Relaxed structures from a DFT study of these cases:
- a 2-atom Zn cluster on a free monolayer of MoS2, with one top S in 16 missing
- a single Zn adatom on a free monolayer of MoS2, with one top S in 16 missing
- a 3-atom Zn cluster on a free monolayer of MoS2, with one top S in 16 missing
- a 4-atom Zn cluster on a free monolayer of MoS2, with one top S in 16 missing
- a 5-atom Zn cluster on a free monolayer of MoS2, with one top S in 16 missing
- a 6-atom Zn cluster on a free monolayer of MoS2, with one top S in 16 missing

They can include metastable forms and reference structures, such as a clean host or a free molecule. Learned potentials proposed many of the starting structures, and made any amorphous part.

A slab (Mo16S31Zn5), relaxed in rev-vdW-DF2 with the first atom held:
52
Lattice="12.6927 0 0 -6.3464 10.9922 0 0 0 21.7" pbc="T T F"
S 1.587 0.916 2.052
S 4.76 0.893 2.075
S 7.941 0.887 2.084
S 11.111 0.899 2.058
S -0.011 3.65 2.077
S 3.166 3.635 2.077
S 6.348 3.629 2.08
S 9.522 3.63 2.086
S -1.605 6.396 2.1
S 1.572 6.389 2.08
S 4.734 6.365 2.062
S 7.939 6.379 2.093
S -3.182 9.132 2.085
S 0.003 9.126 2.071
S 3.174 9.13 2.067
S 6.352 9.129 2.114
Mo 0.008 1.812 3.639
Mo 3.165 1.806 3.645
Mo 6.347 1.801 3.648
Mo 4.751 4.537 3.644
Mo 1.578 4.552 3.643
Mo 3.173 7.292 3.64
Mo 6.296 7.263 3.623
Mo 1.586 10.043 3.638
Mo -4.775 10.13 3.623
Mo -1.574 10.054 3.629
Mo 4.773 10.077 3.617
Mo 9.532 1.794 3.652
Mo 7.934 4.532 3.65
Mo -1.592 4.551 3.656
Mo -3.19 7.311 3.669
Mo -0.006 7.313 3.658
S 1.562 0.9 5.233
S 4.758 0.885 5.206
S 7.937 0.879 5.211
S 11.147 0.869 5.218
S -0.002 3.637 5.214
S 3.164 3.629 5.213
S 6.341 3.624 5.215
S 9.521 3.62 5.222
S -1.596 6.394 5.224
S 1.583 6.388 5.21
S 4.751 6.376 5.216
S 7.879 6.382 5.201
S 0.004 9.144 5.221
S 3.208 9.139 5.187
S -3.193 9.183 5.186
Zn 6.337 9.143 5.545
Zn 7.58 8.014 7.346
Zn -2.66 7.52 7.536
Zn 5.005 7.609 7.617
Zn 2.464 7.855 7.585

A slab (Mo16S31Zn5, net moment 2 μB), relaxed in PBEsol with the first atom held:
52
Lattice="12.6927 0 0 -6.3464 10.9922 0 0 0 21.7" pbc="T T F"
S 1.587 0.916 2.052
S 4.757 0.896 2.09
S 7.929 0.898 2.09
S 11.095 0.918 2.058
S -0.003 3.645 2.089
S 3.168 3.645 2.086
S 6.341 3.643 2.09
S 9.516 3.645 2.087
S -1.59 6.392 2.089
S 1.582 6.393 2.089
S 4.74 6.376 2.056
S 7.944 6.379 2.052
S -3.155 9.136 2.057
S -0.004 9.14 2.087
S 3.15 9.135 2.053
S 6.342 9.14 2.059
Mo -0.002 1.801 3.626
Mo 3.164 1.811 3.629
Mo 6.342 1.813 3.637
Mo 9.516 1.815 3.633
Mo -1.592 4.559 3.636
Mo 1.584 4.56 3.636
Mo 4.753 4.56 3.632
Mo 7.93 4.566 3.629
Mo -3.188 7.313 3.626
Mo -0.004 7.31 3.636
Mo 3.179 7.316 3.626
Mo 6.343 7.293 3.562
Mo -4.751 10.065 3.562
Mo -1.589 10.054 3.632
Mo 1.586 10.053 3.629
Mo 4.742 10.063 3.563
S 1.565 0.853 5.163
S 4.752 0.897 5.179
S 7.93 0.893 5.179
S 11.122 0.854 5.164
S -0.003 3.636 5.176
S 3.167 3.641 5.181
S 6.344 3.648 5.179
S 9.514 3.649 5.182
S -1.599 6.396 5.176
S 1.59 6.398 5.176
S 4.783 6.431 5.164
S 7.9 6.43 5.163
S -3.224 9.145 5.164
S 0 9.14 5.182
S 3.216 9.147 5.163
Zn 6.346 9.134 5.525
Zn 5.296 7.909 7.508
Zn -4.763 8.873 7.512
Zn 5.774 10.678 7.479
Zn 6.323 9.176 9.383

A slab (Mo16S31Zn5, net moment 2 μB), relaxed in rev-vdW-DF2 with the first atom held:
52
Lattice="12.6927 0 0 -6.3464 10.9922 0 0 0 21.7" pbc="T T F"
S 1.587 0.916 2.052
S 4.759 0.905 2.082
S 7.928 0.904 2.082
S 11.101 0.918 2.052
S -0.002 3.65 2.082
S 3.17 3.649 2.078
S 6.343 3.649 2.082
S 9.517 3.654 2.077
S -1.589 6.399 2.082
S 1.585 6.4 2.082
S 4.746 6.388 2.052
S 7.941 6.391 2.051
S -3.16 9.143 2.052
S 0 9.147 2.078
S 3.159 9.143 2.051
S 6.343 9.147 2.067
Mo -0.001 1.808 3.64
Mo 3.167 1.817 3.642
Mo 9.517 1.823 3.64
Mo -1.59 4.566 3.648
Mo 1.586 4.566 3.647
Mo 4.755 4.566 3.642
Mo 7.932 4.573 3.641
Mo -3.185 7.32 3.639
Mo -0.002 7.317 3.647
Mo 3.18 7.322 3.639
Mo 6.344 7.304 3.59
Mo -4.752 10.068 3.589
Mo -1.586 10.062 3.64
Mo 1.589 10.06 3.641
Mo 4.748 10.069 3.591
Mo 6.344 1.819 3.651
S 1.569 0.865 5.201
S 4.754 0.901 5.21
S 7.935 0.901 5.21
S 11.116 0.873 5.192
S -0.001 3.645 5.209
S 3.169 3.649 5.213
S 6.346 3.656 5.21
S 9.515 3.654 5.212
S -1.595 6.402 5.209
S 1.59 6.403 5.209
S 4.778 6.427 5.194
S 7.908 6.431 5.2
S 0.001 9.148 5.212
S -3.209 9.152 5.193
S 3.21 9.151 5.2
Zn 6.347 9.143 5.628
Zn 5.85 10.782 7.644
Zn 5.186 7.942 7.685
Zn -4.722 8.778 7.69
Zn 6.324 9.201 9.618

A slab (Mo16S31Zn6, net moment 2 μB), relaxed in r2SCAN+rVV10 with the first atom held:
53
Lattice="12.6927 0 0 -6.3464 10.9922 0 0 0 21.7" pbc="T T F"
S 1.587 0.916 2.052
S 6.329 9.148 2.016
S 4.754 0.9 2.131
S 7.905 0.897 2.127
S 11.082 0.901 2.054
S -0.008 3.635 2.053
S 3.18 3.639 2.105
S 6.315 3.647 2.13
S 9.476 3.638 2.089
S -1.61 6.403 2.06
S 1.579 6.391 2.07
S 4.738 6.376 2.079
S 7.915 6.389 2.059
S 3.134 9.142 2.061
S -3.169 9.153 2.07
S -0.018 9.171 2.097
Mo -0.009 1.807 3.612
Mo 9.515 1.801 3.646
Mo 1.567 4.545 3.625
Mo -1.589 4.554 3.601
Mo -3.202 7.317 3.623
Mo -0.015 7.321 3.612
Mo 3.168 7.316 3.625
Mo 6.33 7.347 3.565
Mo 4.758 10.035 3.558
Mo -4.8 10.062 3.558
Mo 3.151 1.807 3.662
Mo 6.33 1.823 3.688
Mo 4.733 4.573 3.682
Mo 7.903 4.584 3.654
Mo 1.578 10.047 3.664
Mo -1.602 10.055 3.673
S -1.587 6.381 5.147
S 1.552 6.382 5.145
S 1.523 0.838 5.177
S 11.145 0.817 5.169
S 4.729 0.896 5.232
S 7.941 0.889 5.235
S -0.025 3.629 5.173
S 3.134 3.643 5.22
S 6.329 3.667 5.233
S 9.521 3.676 5.172
S 4.784 6.488 5.208
S 7.877 6.479 5.185
S -3.285 9.144 5.179
S -0.011 9.118 5.225
S 3.242 9.142 5.191
Zn 9.665 1.539 7.233
Zn 3.336 7.367 7.183
Zn -2.956 7.802 7.367
Zn 10.399 3.854 7.697
Zn 0.997 6.823 7.735
Zn -1.283 6.042 7.768

A slab (Mo16S31Zn6, net moment 2 μB), relaxed in r2SCAN+rVV10 with the first atom held:
53
Lattice="12.6927 0 0 -6.3464 10.9922 0 0 0 21.7" pbc="T T F"
S 1.587 0.916 2.052
S 6.335 9.144 2.017
S 4.755 0.903 2.122
S 7.915 0.905 2.118
S 11.085 0.918 2.05
S -0.01 3.642 2.07
S 3.189 3.648 2.108
S 9.481 3.646 2.104
S 6.332 3.663 2.139
S -1.61 6.401 2.071
S 1.587 6.4 2.074
S 4.744 6.388 2.086
S 7.924 6.39 2.083
S -3.167 9.15 2.067
S 3.141 9.148 2.066
S -0.012 9.18 2.09
Mo -0.009 1.798 3.622
Mo -1.599 4.557 3.622
Mo 1.575 4.558 3.624
Mo -3.194 7.326 3.631
Mo -0.01 7.332 3.609
Mo 3.173 7.326 3.634
Mo 6.336 7.355 3.577
Mo -4.795 10.057 3.557
Mo 4.77 10.057 3.552
Mo 3.151 1.805 3.658
Mo 6.336 1.822 3.68
Mo 9.52 1.804 3.656
Mo 4.747 4.583 3.685
Mo 7.923 4.583 3.679
Mo -1.601 10.058 3.664
Mo 1.579 10.06 3.663
S 1.528 0.828 5.18
S 11.141 0.831 5.179
S 4.737 0.897 5.224
S 7.935 0.898 5.222
S -0.013 3.625 5.173
S 3.138 3.642 5.213
S 9.529 3.644 5.208
S 6.337 3.659 5.236
S -1.571 6.401 5.158
S 1.549 6.402 5.16
S 4.789 6.498 5.217
S 7.882 6.493 5.212
S -0.011 9.133 5.212
S -3.279 9.158 5.187
S 3.256 9.163 5.187
Zn -3.374 7.451 7.135
Zn 3.349 7.476 7.136
Zn -1.805 4.216 7.494
Zn 1.807 4.241 7.517
Zn -1.207 6.642 7.846
Zn 1.185 6.667 7.849

A slab (Mo16S31Zn6), relaxed in r2SCAN+rVV10 with the first atom held:
53
Lattice="12.6927 0 0 -6.3464 10.9922 0 0 0 21.7" pbc="T T F"
S 1.587 0.916 2.052
S -3.165 9.154 2.047
S 6.328 9.161 2.023
S 4.753 0.908 2.109
S 7.918 0.899 2.117
S 11.094 0.863 2.082
S -0.025 3.621 2.073
S 3.17 3.639 2.091
S 9.477 3.63 2.092
S 6.325 3.651 2.117
S -1.622 6.386 2.052
S 1.564 6.379 2.055
S 4.733 6.377 2.05
S 7.886 6.407 2.066
S 3.14 9.149 2.064
S -0.015 9.173 2.081
Mo -4.774 10.053 3.537
Mo 0 1.782 3.63
Mo -1.618 4.548 3.619
Mo 1.566 4.547 3.622
Mo -3.201 7.334 3.604
Mo -0.025 7.315 3.594
Mo 3.155 7.305 3.613
Mo 6.247 7.371 3.576
Mo 4.75 9.964 3.596
Mo -1.611 10.057 3.648
Mo 3.151 1.81 3.65
Mo 6.333 1.817 3.671
Mo 9.515 1.795 3.657
Mo 4.733 4.578 3.659
Mo 7.906 4.582 3.651
Mo 1.579 10.049 3.66
S -1.607 6.389 5.145
S 1.537 0.816 5.17
S 11.135 0.801 5.173
S 4.733 0.898 5.213
S 7.931 0.895 5.219
S -0.027 3.63 5.172
S 3.138 3.652 5.209
S 6.328 3.668 5.215
S 9.505 3.656 5.204
S 1.543 6.383 5.153
S 4.743 6.468 5.204
S 7.85 6.493 5.159
S -3.277 9.137 5.179
S -0.025 9.12 5.186
S 3.208 9.1 5.216
Zn -2.569 7.996 7.236
Zn 2.441 7.993 7.257
Zn -0.068 4.81 7.428
Zn -0.065 7.838 7.664
Zn -2.359 5.596 7.763
Zn 2.181 5.641 7.884

A slab (Mo16S31Zn6, net moment 2 μB), relaxed in r2SCAN+rVV10 with the first atom held:
53
Lattice="12.6927 0 0 -6.3464 10.9922 0 0 0 21.7" pbc="T T F"
S 1.587 0.916 2.052
S -0.007 3.637 2.047
S 6.33 9.146 2.015
S 4.756 0.902 2.129
S 7.909 0.9 2.13
S 11.083 0.906 2.055
S 3.181 3.639 2.098
S 6.317 3.647 2.126
S 9.479 3.639 2.086
S -1.607 6.405 2.055
S 1.578 6.393 2.065
S 4.736 6.381 2.075
S 7.917 6.392 2.059
S 3.135 9.145 2.065
S -3.168 9.154 2.072
S -0.014 9.175 2.097
Mo -0.009 1.811 3.61
Mo 9.516 1.806 3.648
Mo 1.569 4.546 3.621
Mo -1.588 4.557 3.596
Mo 7.904 4.585 3.65
Mo -3.2 7.317 3.621
Mo -0.016 7.324 3.61
Mo 3.166 7.319 3.623
Mo 6.33 7.348 3.564
Mo 4.763 10.037 3.557
Mo -4.804 10.063 3.557
Mo 3.152 1.81 3.659
Mo 6.33 1.826 3.691
Mo 4.732 4.574 3.674
Mo -1.601 10.057 3.671
Mo 1.578 10.05 3.667
S -1.584 6.38 5.147
S 1.549 6.38 5.143
S 1.524 0.841 5.174
S 11.152 0.815 5.169
S 4.728 0.897 5.229
S 7.942 0.893 5.236
S -0.024 3.635 5.171
S 3.135 3.646 5.216
S 6.328 3.674 5.228
S 9.525 3.684 5.171
S 4.779 6.485 5.204
S 7.881 6.482 5.186
S -3.285 9.143 5.179
S -0.011 9.118 5.222
S 3.252 9.141 5.194
Zn 3.307 7.374 7.142
Zn 9.673 1.567 7.191
Zn -2.985 7.771 7.33
Zn 10.398 3.867 7.696
Zn 0.986 6.833 7.745
Zn -1.293 6.056 7.77

A slab (Mo16S31Zn6, net moment 2 μB), relaxed in r2SCAN+rVV10 with the first atom held:
53
Lattice="12.6927 0 0 -6.3464 10.9922 0 0 0 21.7" pbc="T T F"
S 1.587 0.916 2.052
S -1.596 6.401 2.045
S 1.594 6.4 2.044
S 4.754 6.391 2.032
S 7.935 6.392 2.031
S 6.345 9.167 2.012
S 4.757 0.911 2.101
S 7.934 0.911 2.1
S 11.104 0.916 2.052
S -0.001 3.643 2.062
S 3.184 3.644 2.073
S 9.506 3.644 2.074
S 6.345 3.652 2.093
S -3.168 9.164 2.053
S -0.002 9.185 2.068
S 3.167 9.163 2.054
Mo 6.344 7.342 3.533
Mo -0.001 1.807 3.622
Mo 3.16 1.819 3.641
Mo 9.53 1.82 3.641
Mo -1.595 4.565 3.608
Mo 1.592 4.565 3.607
Mo 4.756 4.585 3.63
Mo 7.934 4.584 3.63
Mo -3.192 7.325 3.596
Mo -0.001 7.333 3.582
Mo 3.19 7.324 3.597
Mo -4.788 10.062 3.562
Mo -1.599 10.067 3.641
Mo 1.596 10.067 3.64
Mo 4.786 10.063 3.562
Mo 6.346 1.825 3.655
S -1.581 6.405 5.133
S 1.579 6.404 5.134
S 1.543 0.845 5.173
S 11.148 0.846 5.173
S 4.745 0.908 5.201
S 7.945 0.907 5.201
S -0.001 3.657 5.161
S 3.164 3.67 5.19
S 6.345 3.677 5.191
S 9.525 3.67 5.19
S 4.801 6.476 5.158
S 7.89 6.477 5.157
S -3.259 9.139 5.177
S 0 9.137 5.171
S 3.256 9.14 5.177
Zn -2.515 8.012 7.225
Zn 2.503 8.016 7.218
Zn -0.005 4.837 7.408
Zn -0.006 7.887 7.616
Zn -2.295 5.622 7.785
Zn 2.272 5.639 7.813

A slab (Mo16S31Zn6), relaxed in r2SCAN+rVV10 with the first atom held:
53
Lattice="12.6927 0 0 -6.3464 10.9922 0 0 0 21.7" pbc="T T F"
S 1.587 0.916 2.052
S 4.762 0.866 2.095
S 7.927 0.867 2.095
S 11.102 0.916 2.053
S 3.166 3.627 2.072
S 6.345 3.609 2.075
S 9.523 3.627 2.072
S -0.001 3.652 2.068
S -1.587 6.388 2.098
S 1.583 6.388 2.098
S 4.719 6.361 2.071
S 7.971 6.361 2.071
S -3.135 9.1 2.09
S -0.002 9.126 2.109
S 3.132 9.101 2.09
S 6.344 9.121 2.103
Mo -0.002 1.821 3.611
Mo 3.174 1.807 3.631
Mo 6.344 1.79 3.648
Mo 9.514 1.807 3.631
Mo -1.588 4.548 3.638
Mo 1.584 4.548 3.639
Mo 4.756 4.52 3.625
Mo 7.933 4.52 3.626
Mo 6.345 7.232 3.582
Mo -4.719 10.07 3.579
Mo 4.716 10.07 3.58
Mo -3.171 7.287 3.66
Mo -0.002 7.293 3.661
Mo 3.167 7.287 3.659
Mo -1.577 10.04 3.666
Mo 1.573 10.041 3.666
S 1.564 0.872 5.171
S 4.753 0.891 5.201
S 7.935 0.891 5.201
S 11.126 0.873 5.172
S -0.002 3.631 5.185
S 3.17 3.625 5.189
S 6.344 3.619 5.187
S 9.52 3.626 5.19
S 4.787 6.345 5.189
S 7.902 6.345 5.19
S -1.586 6.367 5.207
S 1.584 6.367 5.207
S -3.221 9.14 5.213
S -0.002 9.121 5.225
S 3.218 9.14 5.213
Zn 6.344 9.141 5.311
Zn 6.347 7.243 6.884
Zn 6.332 10.938 7.042
Zn -4.581 9.098 7.217
Zn 4.57 9.084 7.219
Zn 6.342 9.047 8.933

A slab (Mo16S31Zn6, net moment 2 μB), relaxed in PBEsol with the first atom held:
53
Lattice="12.6927 0 0 -6.3464 10.9922 0 0 0 21.7" pbc="T T F"
S 1.587 0.916 2.052
S -0.006 3.645 2.049
S -1.607 6.413 2.041
S 1.594 6.412 2.041
S 4.757 6.398 2.043
S 7.924 6.399 2.043
S 6.34 9.172 2.034
S 4.751 0.918 2.104
S 7.929 0.916 2.105
S 11.094 0.917 2.053
S 3.188 3.652 2.074
S 6.34 3.667 2.101
S 9.493 3.652 2.074
S -3.176 9.178 2.058
S -0.005 9.201 2.072
S 3.162 9.179 2.059
Mo 6.34 7.347 3.542
Mo -0.006 1.81 3.607
Mo 3.154 1.828 3.636
Mo 6.34 1.835 3.647
Mo 9.526 1.828 3.636
Mo -1.599 4.573 3.59
Mo 1.587 4.573 3.59
Mo 4.749 4.595 3.634
Mo 7.931 4.595 3.633
Mo -3.2 7.335 3.592
Mo -0.006 7.341 3.569
Mo 3.187 7.335 3.592
Mo -4.79 10.075 3.563
Mo -1.603 10.073 3.64
Mo 1.591 10.073 3.643
Mo 4.778 10.075 3.564
S -0.006 3.664 5.126
S -1.579 6.407 5.113
S 1.568 6.408 5.113
S 1.536 0.857 5.157
S 4.742 0.919 5.186
S 7.939 0.92 5.187
S 11.145 0.857 5.157
S 3.148 3.682 5.177
S 6.341 3.682 5.181
S 9.532 3.683 5.177
S 4.788 6.487 5.154
S 7.892 6.486 5.155
S -3.263 9.149 5.157
S -0.007 9.131 5.167
S 3.251 9.148 5.158
Zn -2.518 7.974 7.168
Zn 2.494 7.986 7.17
Zn -0.009 4.9 7.313
Zn -0.012 7.749 7.531
Zn -2.337 5.57 7.678
Zn 2.311 5.587 7.697

A slab (Mo16S31Zn6, net moment 2 μB), relaxed in rev-vdW-DF2 with the first atom held:
53
Lattice="12.6927 0 0 -6.3464 10.9922 0 0 0 21.7" pbc="T T F"
S 1.587 0.916 2.052
S 4.753 6.395 2.038
S 7.926 6.395 2.038
S 6.339 9.17 2.013
S 4.752 0.916 2.108
S 7.926 0.915 2.108
S 11.091 0.916 2.052
S -0.007 3.653 2.061
S 3.179 3.65 2.081
S 6.339 3.657 2.103
S 9.499 3.65 2.081
S -1.602 6.409 2.052
S 1.588 6.409 2.053
S -3.178 9.172 2.056
S -0.006 9.188 2.079
S 3.163 9.172 2.056
Mo -0.008 1.808 3.624
Mo -1.599 4.573 3.625
Mo 1.585 4.572 3.625
Mo -3.202 7.332 3.611
Mo -0.007 7.337 3.607
Mo 3.188 7.332 3.612
Mo 6.339 7.353 3.552
Mo -4.802 10.068 3.579
Mo 4.788 10.068 3.579
Mo 3.153 1.823 3.659
Mo 6.339 1.829 3.676
Mo 9.525 1.823 3.658
Mo 4.751 4.59 3.65
Mo 7.928 4.591 3.65
Mo -1.607 10.071 3.659
Mo 1.593 10.07 3.661
S 1.529 0.851 5.198
S 4.737 0.911 5.232
S 7.941 0.911 5.232
S 11.149 0.852 5.198
S -0.007 3.654 5.178
S 3.157 3.674 5.219
S 6.339 3.682 5.223
S 9.522 3.674 5.218
S -1.592 6.414 5.164
S 1.577 6.414 5.164
S 4.796 6.486 5.187
S 7.883 6.487 5.187
S -3.273 9.146 5.194
S -0.008 9.142 5.203
S 3.26 9.145 5.194
Zn -2.564 8.019 7.361
Zn 2.556 8.016 7.35
Zn -0.009 4.887 7.5
Zn -0.002 7.934 7.761
Zn -2.415 5.537 7.883
Zn 2.396 5.539 7.882

A slab (Mo16S31Zn6), relaxed in PBEsol with the first atom held:
53
Lattice="12.6927 0 0 -6.3464 10.9922 0 0 0 21.7" pbc="T T F"
S 1.587 0.916 2.052
S 4.762 0.865 2.093
S 7.927 0.865 2.093
S 11.101 0.916 2.053
S 3.163 3.626 2.068
S 6.344 3.607 2.071
S 9.525 3.626 2.069
S -0.002 3.652 2.064
S -1.587 6.388 2.095
S 1.583 6.388 2.095
S 4.714 6.359 2.068
S 7.974 6.359 2.068
S -3.132 9.099 2.09
S -0.002 9.125 2.108
S 3.128 9.099 2.089
S 6.344 9.121 2.105
Mo -0.002 1.823 3.604
Mo 3.173 1.807 3.621
Mo 6.344 1.79 3.637
Mo 9.515 1.807 3.622
Mo -1.588 4.548 3.627
Mo 1.583 4.548 3.627
Mo 4.754 4.519 3.614
Mo 7.934 4.519 3.614
Mo 6.344 7.225 3.567
Mo -4.715 10.071 3.571
Mo 4.71 10.071 3.571
Mo -3.17 7.286 3.653
Mo -0.002 7.292 3.652
Mo 3.166 7.286 3.652
Mo -1.577 10.039 3.658
Mo 1.573 10.039 3.658
S 1.563 0.872 5.153
S 4.754 0.893 5.183
S 7.934 0.893 5.183
S 11.126 0.872 5.153
S -0.002 3.632 5.167
S 3.169 3.626 5.17
S 6.344 3.62 5.168
S 9.519 3.626 5.17
S 4.791 6.345 5.167
S 7.897 6.345 5.167
S -1.586 6.364 5.189
S 1.582 6.364 5.189
S -3.221 9.141 5.193
S -0.002 9.119 5.207
S 3.217 9.14 5.192
Zn 6.344 9.134 5.287
Zn 6.347 7.234 6.862
Zn 6.334 10.927 7.017
Zn -4.584 9.086 7.193
Zn 4.574 9.075 7.195
Zn 6.343 9.039 8.928

A slab (Mo16S31Zn6), relaxed in rev-vdW-DF2 with the first atom held:
53
Lattice="12.6927 0 0 -6.3464 10.9922 0 0 0 21.7" pbc="T T F"
S 1.587 0.916 2.052
S 4.723 6.379 2.041
S 7.971 6.38 2.041
S 4.763 0.881 2.075
S 7.931 0.881 2.076
S 11.105 0.916 2.054
S 3.166 3.64 2.051
S 6.346 3.628 2.052
S 9.527 3.639 2.052
S 0.001 3.656 2.055
S -1.586 6.402 2.075
S 1.586 6.401 2.075
S -3.136 9.126 2.071
S 0.001 9.143 2.091
S 3.137 9.126 2.071
S 6.347 9.139 2.101
Mo 0 1.83 3.62
Mo 3.181 1.822 3.624
Mo 6.346 1.806 3.637
Mo 9.512 1.822 3.627
Mo 4.758 4.54 3.614
Mo 7.935 4.54 3.613
Mo -1.587 4.561 3.629
Mo 1.587 4.561 3.63
Mo 6.347 7.246 3.572
Mo -3.171 7.314 3.642
Mo 0 7.307 3.65
Mo 3.172 7.314 3.641
Mo -4.71 10.066 3.6
Mo 4.71 10.065 3.6
Mo -1.577 10.054 3.661
Mo 1.577 10.054 3.662
S 1.582 0.895 5.18
S 4.76 0.908 5.207
S 7.932 0.908 5.208
S 11.112 0.894 5.181
S 3.176 3.645 5.192
S 6.347 3.639 5.188
S 9.518 3.647 5.193
S 0 3.651 5.194
S -1.589 6.384 5.204
S 1.59 6.385 5.204
S 4.798 6.368 5.186
S 7.895 6.368 5.186
S -3.206 9.144 5.23
S 0 9.131 5.228
S 3.207 9.143 5.231
Zn 6.347 9.109 5.362
Zn 6.347 7.084 7.05
Zn 6.344 10.901 7.114
Zn -4.57 9.004 7.342
Zn 4.569 9.002 7.345
Zn 6.347 8.962 9.224
